{"formula": "monoclinic HfO2(-111) hydroxylated to 2.3 bridged and 2.3 terminal OH groups/nm²", "case": "Hf atom (in C8H19HfO3; bonded to 3 O, and to 2 O of the surface) of the adsorbed product of the step O-Hf(OtBu)3* + H2O → O-Hf(OH)(OtBu)2* + tBuOH (earlier: Hf(OtBu)4 binds at O-H and loses OtBu as tBuOH), θ = 0.76 nm⁻²", "xc": "r²SCAN on r²SCAN+rVV10 geometries", "remark": "the product may have lower forms", "Bader charge of Hf (ground state) [e]": 2.55, "Bader charge of Hf (with the core hole, counting its charge) [e]": 2.69, "adsorbate's gain of Bader electrons with the core hole (which overstates the charge transfer)": 0.41}